gas-phase reaction Si(CH3)2(N(CH3)2)2 + Si(OH)(OSiH3)3 → Si(CH3)2(N(CH3)2)(OSi(OSiH3)3) + HN(CH3)2, second reactant: a molecular model of a lone silanol; surface modeled: silica | transition-state theory with Eckart tunneling on ωB97M-V//ωB97X-D3(BJ) (remark: not checked against measurements; part of the path wasn't followed, so the barrier may be higher) | log10 of the rate constant in cm³ molecule⁻¹ s⁻¹ (100 °C, high-pressure limit): -21.5 | log10 of the rate constant in cm³ molecule⁻¹ s⁻¹ (200 °C, high-pressure limit): -20.9 | log10 of the rate constant in cm³ molecule⁻¹ s⁻¹ (300 °C, high-pressure limit): -20.4 | log10 of the rate constant in cm³ molecule⁻¹ s⁻¹ (400 °C, high-pressure limit): -20.1
homogeneous gas reaction RhCl(PF3)2 + SiH3 → Rh(PF3)2 + SiH3Cl (abstraction route) | transition-state theory with Eckart tunneling on ωB97M-V//ωB97X-D3(BJ) (remark: not checked against measurements; in ωB97M-V at 300 °C it's limited by collisions, so only an upper bound; part of the path wasn't followed, so the barrier may be higher; overstated, as the saddle lies below the reactants) | log10 of the rate constant in cm³ molecule⁻¹ s⁻¹ (100 °C, high-pressure limit): -9.4 | log10 of the rate constant in cm³ molecule⁻¹ s⁻¹ (200 °C, high-pressure limit): -9.3 | log10 of the rate constant in cm³ molecule⁻¹ s⁻¹ (300 °C, high-pressure limit): -9.3 | log10 of the rate constant in cm³ molecule⁻¹ s⁻¹ (400 °C, high-pressure limit): -9.3
gas-phase ligand exchange Rh(cod)Cp + AlCl3 → Rh(cod)Cl + AlCpCl2, cod: 1,5-cyclooctadiene | transition-state theory with Eckart tunneling on r2SCAN-D4//ωB97X-D3(BJ) (remark: not checked against measurements; in ωB97M-V at 300 °C it's limited by the products' separation, so only an upper bound; overstated, as the saddle lies below the reactants) | log10 of the rate constant in cm³ molecule⁻¹ s⁻¹ (100 °C, high-pressure limit): -25.4 | log10 of the rate constant in cm³ molecule⁻¹ s⁻¹ (200 °C, high-pressure limit): -21.7 | log10 of the rate constant in cm³ molecule⁻¹ s⁻¹ (300 °C, high-pressure limit): -19.2 | log10 of the rate constant in cm³ molecule⁻¹ s⁻¹ (400 °C, high-pressure limit): -17.5
the gas-phase ligand exchange SiH3N(CH3)2 + AlH3 → SiH4 + AlH2(N(CH3)2) | transition-state theory with Eckart tunneling on PBE0-D3(BJ)//ωB97X-D3(BJ) (remark: not checked against measurements; overstated, as the saddle lies below the reactants) | log10 of the rate constant in cm³ molecule⁻¹ s⁻¹ (100 °C, high-pressure limit): -9.3 | log10 of the rate constant in cm³ molecule⁻¹ s⁻¹ (200 °C, high-pressure limit): -9.4 | log10 of the rate constant in cm³ molecule⁻¹ s⁻¹ (300 °C, high-pressure limit): -9.9 | log10 of the rate constant in cm³ molecule⁻¹ s⁻¹ (400 °C, high-pressure limit): -10.4
gas-phase oxidative addition of SiH4 to RhCl(PF3) to form RhH(SiH3)Cl(PF3) | transition-state theory with Eckart tunneling on ωB97M-V//ωB97X-D3(BJ) (remark: this method missed its lab check on rates; needs a change of spin, so may be far slower; may be far slower at low pressure; a path in another spin may be far faster) | log10 of the rate constant in cm³ molecule⁻¹ s⁻¹ (100 °C, triplet path, high-pressure limit): -21.6 | log10 of the rate constant in cm³ molecule⁻¹ s⁻¹ (200 °C, triplet path, high-pressure limit): -19.7 | log10 of the rate constant in cm³ molecule⁻¹ s⁻¹ (300 °C, triplet path, high-pressure limit): -18.3 | log10 of the rate constant in cm³ molecule⁻¹ s⁻¹ (400 °C, triplet path, high-pressure limit): -17.4
gas-phase abstraction Pt(MeCp)(CH3)3 + OH → Pt(cyclo[C(CH2)CHCHCHCH])(CH3)3 + H2O | transition-state theory with Eckart tunneling on PBE0-D3(BJ)//ωB97X-D3(BJ) (remark: not checked against measurements) | log10 of the rate constant in cm³ molecule⁻¹ s⁻¹ (100 °C, high-pressure limit): -11.7 | log10 of the rate constant in cm³ molecule⁻¹ s⁻¹ (200 °C, high-pressure limit): -12.0 | log10 of the rate constant in cm³ molecule⁻¹ s⁻¹ (300 °C, high-pressure limit): -12.2 | log10 of the rate constant in cm³ molecule⁻¹ s⁻¹ (400 °C, high-pressure limit): -12.3
gas-phase reaction HfCpCl3 + Si(OCH3)(OSiH3)3 → Hf(CH3O)CpCl2 + SiCl(OSiH3)3, second reactant: a molecular model of a methoxy group; surface modeled: silica | transition-state theory with Eckart tunneling on ωB97M-V//ωB97X-D3(BJ) (remark: not checked against measurements; another of the model's groups binds in the highest saddle, which may lie too low) | log10 of the rate constant in cm³ molecule⁻¹ s⁻¹ (100 °C, high-pressure limit): -24.4 | log10 of the rate constant in cm³ molecule⁻¹ s⁻¹ (200 °C, high-pressure limit): -23.3 | log10 of the rate constant in cm³ molecule⁻¹ s⁻¹ (300 °C, high-pressure limit): -22.5 | log10 of the rate constant in cm³ molecule⁻¹ s⁻¹ (400 °C, high-pressure limit): -21.8
gas-phase reaction MoF6 + SiH(NH2)3 → MoHF5 + SiF(NH2)3, second reactant: a molecular model of a hydride on nitride; surface modeled: silicon nitride | transition-state theory with Eckart tunneling on PBE0-D3(BJ)//ωB97X-D3(BJ) (remark: not checked against measurements) | log10 of the rate constant in cm³ molecule⁻¹ s⁻¹ (100 °C, high-pressure limit): -18.9 | log10 of the rate constant in cm³ molecule⁻¹ s⁻¹ (200 °C, high-pressure limit): -18.0 | log10 of the rate constant in cm³ molecule⁻¹ s⁻¹ (300 °C, high-pressure limit): -17.4 | log10 of the rate constant in cm³ molecule⁻¹ s⁻¹ (400 °C, high-pressure limit): -17.0
gas-phase reaction Hf(N(CH3)2)3Cp + SiH3NHSiH3 → Hf(N(SiH3)2)(N(CH3)2)3 + CpH, second reactant: a molecular model of an imide bridge; surface modeled: silicon nitride | transition-state theory with Eckart tunneling on PW6B95-D3(BJ)//ωB97X-D3(BJ) (remark: not checked against measurements) | log10 of the rate constant in cm³ molecule⁻¹ s⁻¹ (100 °C, high-pressure limit): -30.3 | log10 of the rate constant in cm³ molecule⁻¹ s⁻¹ (200 °C, high-pressure limit): -27.4 | log10 of the rate constant in cm³ molecule⁻¹ s⁻¹ (300 °C, high-pressure limit): -25.5 | log10 of the rate constant in cm³ molecule⁻¹ s⁻¹ (400 °C, high-pressure limit): -24.1
protonolysis reaction TiI4(g) + N2H4(g) → Ti(NH2NH)I3(g) + HI(g) | transition-state theory with Eckart tunneling on PBE0-D3(BJ)//ωB97X-D3(BJ) (remark: the same calculation in ωB97M-V missed its lab check on rates; overstated, as the saddle lies below the reactants) | log10 of the rate constant in cm³ molecule⁻¹ s⁻¹ (100 °C, high-pressure limit): -10.7 | log10 of the rate constant in cm³ molecule⁻¹ s⁻¹ (200 °C, high-pressure limit): -11.4 | log10 of the rate constant in cm³ molecule⁻¹ s⁻¹ (300 °C, high-pressure limit): -11.9 | log10 of the rate constant in cm³ molecule⁻¹ s⁻¹ (400 °C, high-pressure limit): -12.2
gas-phase reaction Si(CH3)2(N(CH3)2)2 + cyclo[NHSiH2NHSiH2] → Si(CH3)2(N(CH3)2)(cyclo[NSiH2NHSiH2]) + HN(CH3)2, second reactant: a molecular model of a silazane ring of two Si; surface modeled: silicon nitride | transition-state theory with Eckart tunneling on PW6B95-D3(BJ)//ωB97X-D3(BJ) (remark: not checked against measurements; a structure keeps a stray imaginary mode) | log10 of the rate constant in cm³ molecule⁻¹ s⁻¹ (100 °C, high-pressure limit): -32.1 | log10 of the rate constant in cm³ molecule⁻¹ s⁻¹ (200 °C, high-pressure limit): -28.7 | log10 of the rate constant in cm³ molecule⁻¹ s⁻¹ (300 °C, high-pressure limit): -26.5 | log10 of the rate constant in cm³ molecule⁻¹ s⁻¹ (400 °C, high-pressure limit): -24.9
the gas-phase oxidative addition Ru(C2H5)Cp(CO) + SiH2Cl2 → RuH(SiHCl2)(C2H5)Cp(CO) | transition-state theory with Eckart tunneling on r2SCAN-D4//ωB97X-D3(BJ) (remark: the same calculation in ωB97M-V missed its lab check on rates; may be far slower at low pressure) | log10 of the rate constant in cm³ molecule⁻¹ s⁻¹ (100 °C, high-pressure limit): -20.1 | log10 of the rate constant in cm³ molecule⁻¹ s⁻¹ (200 °C, high-pressure limit): -19.0 | log10 of the rate constant in cm³ molecule⁻¹ s⁻¹ (300 °C, high-pressure limit): -18.3 | log10 of the rate constant in cm³ molecule⁻¹ s⁻¹ (400 °C, high-pressure limit): -17.8
gas-phase ligand-exchange reaction GeCl4 + Al(C2H5)3 → GeCl3CH2CH3 + Al(C2H5)2Cl | transition-state theory with Eckart tunneling on PW6B95-D3(BJ)//ωB97X-D3(BJ) (remark: not checked against measurements) | log10 of the rate constant in cm³ molecule⁻¹ s⁻¹ (100 °C, high-pressure limit): -21.2 | log10 of the rate constant in cm³ molecule⁻¹ s⁻¹ (200 °C, high-pressure limit): -20.1 | log10 of the rate constant in cm³ molecule⁻¹ s⁻¹ (300 °C, high-pressure limit): -19.3 | log10 of the rate constant in cm³ molecule⁻¹ s⁻¹ (400 °C, high-pressure limit): -18.7
formation of SiCl2FSiF3 from SiF4 and SiCl2 via gas-phase insertion | transition-state theory with Eckart tunneling on CCSD(T)//ωB97X-D3(BJ) (remark: the same calculation in ωB97M-V missed its lab check on rates; may be far slower at low pressure) | log10 of the rate constant in cm³ molecule⁻¹ s⁻¹ (100 °C, high-pressure limit): -26.8 | log10 of the rate constant in cm³ molecule⁻¹ s⁻¹ (200 °C, high-pressure limit): -24.1 | log10 of the rate constant in cm³ molecule⁻¹ s⁻¹ (300 °C, high-pressure limit): -22.3 | log10 of the rate constant in cm³ molecule⁻¹ s⁻¹ (400 °C, high-pressure limit): -21.0
gas-phase addition Nb((CH3)3CN)(N(CH3)2)3 + HCl → Nb((CH3)3CNH)(N(CH3)2)3Cl | transition-state theory with Eckart tunneling on r2SCAN-D4//ωB97X-D3(BJ) (remark: not checked against measurements; overstated, as the saddle lies below the reactants; may be far slower at low pressure) | log10 of the rate constant in cm³ molecule⁻¹ s⁻¹ (100 °C, high-pressure limit): -9.4 | log10 of the rate constant in cm³ molecule⁻¹ s⁻¹ (200 °C, high-pressure limit): -9.4 | log10 of the rate constant in cm³ molecule⁻¹ s⁻¹ (300 °C, high-pressure limit): -9.4 | log10 of the rate constant in cm³ molecule⁻¹ s⁻¹ (400 °C, high-pressure limit): -9.6
gas-phase oxidative addition Ru(C2H5)Cp(CO) + Si2H6 → Ru(C2H5)(SiH3)2Cp(CO) | transition-state theory with Eckart tunneling on PBE0-D3(BJ)//ωB97X-D3(BJ) (remark: the same calculation in ωB97M-V missed its lab check on rates; may be far slower at low pressure) | log10 of the rate constant in cm³ molecule⁻¹ s⁻¹ (100 °C, high-pressure limit): -20.6 | log10 of the rate constant in cm³ molecule⁻¹ s⁻¹ (200 °C, high-pressure limit): -19.3 | log10 of the rate constant in cm³ molecule⁻¹ s⁻¹ (300 °C, high-pressure limit): -18.5 | log10 of the rate constant in cm³ molecule⁻¹ s⁻¹ (400 °C, high-pressure limit): -17.9